Computed values

B1 LiH by GGA-PBEsol → bulk modulus 38 GPa [experiment: bulk modulus 32.5 GPa (polycrystal, 298 K, 7Li isotope, adiabatic, ultrasound)]